Computed values

At the r2SCAN+rVV10 level, Np2BrCl7 (#1) shows a mass per unit volume of 5.23 g/cm³, an E_hull (compound itself excluded from the hull) of 2 meV per atom and a cohesive energy of 4.16 eV atom⁻¹.
According to r2SCAN meta-GGA, Ba3Ge15Si8 (R3c) has an enthalpy of formation of -0.10 eV atom⁻¹.
According to DFT (PBE), Fe2Pd3Pt3 (#47) has a highest magnetic moment on any atom of 3.33 μB, a saturation magnetization of 0.00 T, a magnitude of the spin polarization at the Fermi level of 0.0 % and an energy gain of the FM state over the most stable alternative spin configuration of -31 meV per magnetic atom.
According to r2SCAN meta-GGA, Na5LiSbP (#187) has an average volume per atom of 24.3 Å3/atom.
At the r2SCAN+U level, K3FeF6 (#14) (remark: the magnetic order is undecided) shows a net magnetization of 0.50 μB per atom.
According to r2SCAN meta-GGA, Cs2Mo6O19 (Fm-3m) has an average volume per atom of 17.1 Å3/atom.
According to DFT (PBE), Ce2Sn9As9 (#166) has an enthalpy of formation of -0.31 eV atom⁻¹.
At the r2SCAN meta-GGA level, BaSrTi2O6 (C2221) shows a net magnetization of 0.00 μB per atom.
According to DD-RSH-CAM, Mg2H(BH4)3 (#9) has a theoretical Eg^dir − Eg (DD-RSH-CAM) of 0.00 eV.
According to r2SCAN meta-GGA, Li3Ni2N2 (#25) has an enthalpy of formation of -0.33 eV atom⁻¹.
At the r2SCAN meta-GGA level, AcMnGe (P4/nmm) shows an average volume per atom of 25.2 Å3/atom.
At the r2SCAN meta-GGA level, Na3Y2GaO6 (#12) shows a mass per unit volume of 4.52 g/cm³, an E_hull (compound itself excluded from the hull) of 80 meV per atom and a cohesive energy of 5.25 eV atom⁻¹.
At the DFT (PBE) level, AgLaO3 (#57) shows a mass per unit volume of 6.38 g/cm³, an E_hull (compound itself excluded from the hull) of -22 meV per atom and a cohesive energy of 5.04 eV atom⁻¹.
According to r2SCAN+U, Fe2VO5 (Cmc21) has an average volume per atom of 11.3 Å3/atom.
According to r2SCAN meta-GGA, Mn3Rh4As (#229) has an enthalpy of formation of -0.47 eV atom⁻¹.
At the r2SCAN meta-GGA level, Ca4AgPSe2 (Cmmm) shows a mass per unit volume of 3.53 g/cm³, an E_hull (compound itself excluded from the hull) of 90 meV per atom and a cohesive energy of 3.99 eV atom⁻¹.
At the r2SCAN meta-GGA level, Be2H2O (#119) shows a net magnetization of 0.00 μB per atom.
At the HSE06 hybrid DFT level, orthorhombic lanthanum dititanate (#36) shows a theoretical direct gap Eg^dir of 4.61 eV. When La2Ti2O7 (monoclinic perovskite, P21) is measured, the band gap is 3.8 eV.
At the DFT (PBE) level, NaNbF6 (Fm-3m) shows a mass per unit volume of 2.48 g/cm³, an E_hull (compound itself excluded from the hull) of -95 meV per atom and a cohesive energy of 5.03 eV atom⁻¹.
At the r2SCAN meta-GGA level, Ba2CeMoO6 (Fm-3m) shows an enthalpy of formation of -3.02 eV atom⁻¹.
At the r2SCAN+U level, PbCo2(HPO3)3 (R3m) shows a mass per unit volume of 4.50 g/cm³ and an E_hull (compound itself excluded from the hull) of 11 meV per atom.
At the DFT (PBE) level, ilmenite-type MnSnO3 (R-3) shows a net magnetization of 0.00 μB per atom.
At the r2SCAN+U level, MnFe(BO3)(CO3) (#13) shows an average volume per atom of 9.6 Å3/atom.
At the r2SCAN+rVV10 level, Hf2NbO6Br (P1) shows an average volume per atom of 15.3 Å3/atom.